When the reaction H2O → OH* + H* (dissociative adsorption) on molybdenum (110) surface with half a monolayer of oxygen adsorbed in three-fold hollows in a (2×1) pattern (1.12 nm² cell) is calculated with transition-state theory on RPBE//r²SCAN+rVV10 (remark: r2SCAN+rVV10 missed its lab check on barriers), the log10 of the rate of crossing the barrier in s⁻¹ (from the gas at 1 Torr, per free site, 400 °C) is -0.3.
We ran transition-state theory on rev-vdW-DF2//r²SCAN+rVV10 on the ligand transfer F* + SiBr4 → Br* + SiFBr3, which hands Br to the added Al atom (originally bonded to 5 F) on α-AlF3(01-12) with one added AlF3 unit (1.92 nm² cell) (remark: r2SCAN+rVV10 missed its lab check on barriers; a higher saddle may lie on the way; a lower path may exist; the barrier may be largely the molecule's release from another site) and found that its log10 of the rate of crossing the barrier in s⁻¹ (from the gas at 1 Torr, per free site, 150 °C) is -8.0, its log10 of the rate of crossing the barrier in s⁻¹ (from the gas at 1 Torr, per free site, 250 °C) is -6.2, its log10 of the rate of crossing the barrier in s⁻¹ (from the gas at 1 Torr, per free site, 350 °C) is -5.0, its log10 of the rate constant of crossing the barrier in s⁻¹ (from the adsorbed state, 150 °C) is -2.0, its log10 of the rate constant of crossing the barrier in s⁻¹ (from the adsorbed state, 250 °C) is 0.8 and its log10 of the rate constant of crossing the barrier in s⁻¹ (from the adsorbed state, 350 °C) is 2.8.
When the etch step (*CH2)2(*O)SiF + H(g) → (*CH2)(*O)SiHF + *CH2• (H• breaking the Si-C back bond, from the Si side; CH2 in place of two of the site's O neighbours) on hydroxylated α-cristobalite SiO2(101) surface with a single-silanol density of 4.9 OH/nm² (1.63 nm² cell) is calculated with transition-state theory on rev-vdW-DF2//r²SCAN+rVV10 (remark: r2SCAN+rVV10 missed its lab check on barriers; semilocal DFT tends to lower or remove radicals' barriers), the log10 of the rate of crossing the barrier in s⁻¹ (from the gas at 1 Torr, per free site, 25 °C) is -4.9, the log10 of the rate of crossing the barrier in s⁻¹ (from the gas at 1 Torr, per free site, 250 °C) is -0.8 and the log10 of the rate of crossing the barrier in s⁻¹ (from the gas at 1 Torr, per free site, 600 °C) is 1.3.
We ran transition-state theory on RPBE//r²SCAN+rVV10 on the reaction SiH4(g) → SiH3* + H* (dissociative adsorption) at the two atoms of one dimer (bare Ge and bare Ge) on clean Ge(001)-2×1 with +1.5% in-plane biaxial strain (2.64 nm² cell) (remark: r2SCAN+rVV10 missed its lab check on barriers) and found that its log10 of the rate of crossing the barrier in s⁻¹ (from the gas at 1 Torr, per free site, 300 °C) is -3.4, its log10 of the rate of crossing the barrier in s⁻¹ (from the gas at 1 Torr, per free site, 400 °C) is -2.4 and its log10 of the rate of crossing the barrier in s⁻¹ (from the gas at 1 Torr, per free site, 500 °C) is -1.7.
We ran transition-state theory on HSE06-D3(BJ)//r²SCAN+rVV10 on the etch step (*Si)(*SiH)SiF2 + HCl(g) → (*Si)SiClF2 + *SiH2 (HCl breaking the Si-Si chain bond; once the site has reacted with 1 HF) on (110)-oriented silicon in which every top surface atom carries one H atom (1.25 nm² cell) (remark: r2SCAN+rVV10 missed its lab check on barriers) and found that its log10 of the rate of crossing the barrier in s⁻¹ (from the gas at 1 Torr, per free site, 25 °C) is -17.3, its log10 of the rate of crossing the barrier in s⁻¹ (from the gas at 1 Torr, per free site, 250 °C) is -8.7, its log10 of the rate of crossing the barrier in s⁻¹ (from the gas at 1 Torr, per free site, 600 °C) is -3.9, its log10 of the rate constant of crossing the barrier in s⁻¹ (from the adsorbed state, 25 °C) is -11.4 and its log10 of the rate constant of crossing the barrier in s⁻¹ (from the adsorbed state, 250 °C) is -1.5.
We ran transition-state theory on r²SCAN+rVV10 on the etch step (*N)2(*NH)Si(NH2) + HF(g) → (*N)2SiF(NH2)···*NH2 (HF adding across the Si-N back bond (to *NH), with a neighbouring group of the surface as the proton's relay) on β-Si3N4(0001) with 6.0 NH2 and 6.0 NH per nm² (1.50 nm² cell) (remark: this method missed its lab check on barriers) and found that its log10 of the rate of crossing the barrier in s⁻¹ (from the gas at 1 Torr, per free site, 250 °C) is -3.5, its log10 of the rate of crossing the barrier in s⁻¹ (from the gas at 1 Torr, per free site, 600 °C) is -1.2, its log10 of the rate constant of crossing the barrier in s⁻¹ (from the adsorbed state, 25 °C) is -10.4, its log10 of the rate constant of crossing the barrier in s⁻¹ (from the adsorbed state, 250 °C) is -0.7 and its log10 of the rate constant of crossing the barrier in s⁻¹ (from the adsorbed state, 600 °C) is 4.5.
When the etch step (*Ge)(*GeH)(*Si)SiH + Cl2(g) → (*Ge)(*Si)SiHCl + *GeHCl (Cl2 breaking the Si-Ge dimer bond) on Si0.5Ge0.5(100)-(2×1), with one H on each dimer atom (at a site where one Si atom starts bonded to H at 1.49, Si at 2.36, Ge at 2.40, Ge at 2.45 Å, 1.22 nm² cell) is calculated with transition-state theory on HSE06-D3(BJ)//r²SCAN+rVV10 with a ωB97M-V cluster correction (remark: r2SCAN+rVV10 missed its lab check on barriers; a lower path may exist; one random arrangement of the alloy), the log10 of the rate of crossing the barrier in s⁻¹ (from the gas at 1 Torr, per free site, 25 °C) is -8.2, the log10 of the rate of crossing the barrier in s⁻¹ (from the gas at 1 Torr, per free site, 250 °C) is -3.4, the log10 of the rate of crossing the barrier in s⁻¹ (from the gas at 1 Torr, per free site, 600 °C) is -0.7, the log10 of the rate constant of crossing the barrier in s⁻¹ (from the adsorbed state, 25 °C) is -0.5 and the log10 of the rate constant of crossing the barrier in s⁻¹ (from the adsorbed state, 250 °C) is 5.1.
When the reaction AlCl3(g) + H* → AlCl2* + HCl(g) (exchange with a surface group; the molecule's Cl atom bonds to the surface group's H atom, and the rest of the molecule stays on the surface) at a surface Ga atom on H/GaN(0001) (H on three top atoms in four, 1.05 nm² cell) is calculated with transition-state theory on rev-vdW-DF2//r²SCAN+rVV10 (remark: not checked against measurements; the products lie above the transition state), the log10 of the rate of crossing the barrier in s⁻¹ (from the gas at 1 Torr, per free site, 700 °C) is 3.3, the log10 of the rate of crossing the barrier in s⁻¹ (from the gas at 1 Torr, per free site, 900 °C) is 3.0, the log10 of the rate of crossing the barrier in s⁻¹ (from the gas at 1 Torr, per free site, 1100 °C) is 2.7, the log10 of the rate constant of crossing the barrier in s⁻¹ (from an intermediate, 700 °C) is 7.0, the log10 of the rate constant of crossing the barrier in s⁻¹ (from an intermediate, 900 °C) is 8.0 and the log10 of the rate constant of crossing the barrier in s⁻¹ (from an intermediate, 1100 °C) is 8.7.
We ran transition-state theory on rev-vdW-DF2//r²SCAN+rVV10 on the ligand transfer F* + TiCl4 → Cl* + TiFCl3, which hands Cl to a top Zr atom (originally bonded to 6 F) on β-ZrF4(100) (1.54 nm² cell) (remark: r2SCAN+rVV10 missed its lab check on barriers; a higher saddle may lie on the way; a lower path may exist; the products lie above the transition state; the saddle may be that of another motion) and found that its log10 of the rate of crossing the barrier in s⁻¹ (from the gas at 1 Torr, per free site, 150 °C) is 1.1, its log10 of the rate of crossing the barrier in s⁻¹ (from the gas at 1 Torr, per free site, 250 °C) is 0.9, its log10 of the rate of crossing the barrier in s⁻¹ (from the gas at 1 Torr, per free site, 350 °C) is 0.8, its log10 of the rate constant of crossing the barrier in s⁻¹ (from the adsorbed state, 150 °C) is 8.6, its log10 of the rate constant of crossing the barrier in s⁻¹ (from the adsorbed state, 250 °C) is 9.4 and its log10 of the rate constant of crossing the barrier in s⁻¹ (from the adsorbed state, 350 °C) is 10.0.
We ran transition-state theory on r²SCAN+rVV10 on the reaction SiH4(g) → SiH3* + H* (dissociative adsorption; SiH3 goes to the As atom and H to the Ga atom) at two bonded surface atoms (bare Ga and bare As) on clean GaAs(111)A-(2×2) surface (1.66 nm² cell) (remark: this method missed its lab check on barriers; a higher saddle may lie on the way) and found that its log10 of the rate of crossing the barrier in s⁻¹ (from the gas at 1 Torr, per free site, 400 °C) is -3.6, its log10 of the rate of crossing the barrier in s⁻¹ (from the gas at 1 Torr, per free site, 550 °C) is -2.5, its log10 of the rate of crossing the barrier in s⁻¹ (from the gas at 1 Torr, per free site, 700 °C) is -1.7 and its log10 of the rate constant of crossing the barrier in s⁻¹ (from the adsorbed state, 400 °C) is 3.8.
We ran transition-state theory on RPBE//r²SCAN+rVV10 on the reaction C3H8(g) → CH(CH3)2* + H* (dissociative adsorption) at two neighbouring top atoms (bare C and bare C) on 4H-SiC(000-1), otherwise H-terminated (0.98 nm² cell) (remark: r2SCAN+rVV10 missed its lab check on barriers; a lower path may exist; a spin crossing wasn't calculated) and found that its log10 of the rate of crossing the barrier in s⁻¹ (from the gas at 1 Torr, per free site, 1100 °C) is 0.1, its log10 of the rate of crossing the barrier in s⁻¹ (from the gas at 1 Torr, per free site, 1350 °C) is 0.6 and its log10 of the rate of crossing the barrier in s⁻¹ (from the gas at 1 Torr, per free site, 1600 °C) is 1.0.
We ran transition-state theory on r²SCAN+rVV10 on the etch step CHF3(g) → CHF2 (on 1 O) + F (on 2 Zn) (CHF3 breaking its C-F bond) on bare wurtzite ZnO(10-10) (1.34 nm² cell) (remark: not checked against measurements; a lower path may exist) and found that its log10 of the rate of crossing the barrier in s⁻¹ (from the gas at 1 Torr, per free site, 25 °C) is -23.5, its log10 of the rate of crossing the barrier in s⁻¹ (from the gas at 1 Torr, per free site, 250 °C) is -12.5, its log10 of the rate of crossing the barrier in s⁻¹ (from the gas at 1 Torr, per free site, 600 °C) is -6.5, its log10 of the rate constant of crossing the barrier in s⁻¹ (from the adsorbed state, 25 °C) is -22.5, its log10 of the rate constant of crossing the barrier in s⁻¹ (from the adsorbed state, 250 °C) is -7.5 and its log10 of the rate constant of crossing the barrier in s⁻¹ (from the adsorbed state, 600 °C) is 0.6.
We ran transition-state theory on rev-vdW-DF2//r²SCAN+rVV10 on the reaction SiH3CH3(g) → SiH2CH3* + H* (dissociative adsorption) at the two atoms of one dimer (bare Si and bare Si) on clean Si(001)-2×1 with a single As atom at the nearest non-bonded equivalent surface site (2.36 nm² cell) (remark: r2SCAN+rVV10 missed its lab check on barriers) and found that its log10 of the rate of crossing the barrier in s⁻¹ (from the gas at 1 Torr, per free site, 400 °C) is 2.4, its log10 of the rate of crossing the barrier in s⁻¹ (from the gas at 1 Torr, per free site, 600 °C) is 2.3, its log10 of the rate of crossing the barrier in s⁻¹ (from the gas at 1 Torr, per free site, 800 °C) is 2.3, its log10 of the rate of crossing the barrier in s⁻¹ (from the gas at 1 Torr, per free site, 1000 °C) is 2.3, its log10 of the rate constant of crossing the barrier in s⁻¹ (from the adsorbed state, 400 °C) is 9.8 and its log10 of the rate constant of crossing the barrier in s⁻¹ (from the adsorbed state, 600 °C) is 10.3.
We ran transition-state theory on rev-vdW-DF2//r²SCAN+rVV10 on the reaction SiH4(g) → SiH3* + H* (dissociative adsorption) at the two atoms of one dimer (bare Si and bare Si) on bare Si0.75Ge0.25(001)-2×1 surface (2.41 nm² cell) (remark: r2SCAN+rVV10 missed its lab check on barriers; one random arrangement of the alloy) and found that its log10 of the rate of crossing the barrier in s⁻¹ (from the gas at 1 Torr, per free site, 400 °C) is 2.4, its log10 of the rate of crossing the barrier in s⁻¹ (from the gas at 1 Torr, per free site, 600 °C) is 2.6, its log10 of the rate of crossing the barrier in s⁻¹ (from the gas at 1 Torr, per free site, 800 °C) is 2.7, its log10 of the rate of crossing the barrier in s⁻¹ (from the gas at 1 Torr, per free site, 1000 °C) is 2.8, its log10 of the rate constant of crossing the barrier in s⁻¹ (from the adsorbed state, 400 °C) is 9.6 and its log10 of the rate constant of crossing the barrier in s⁻¹ (from the adsorbed state, 600 °C) is 10.1.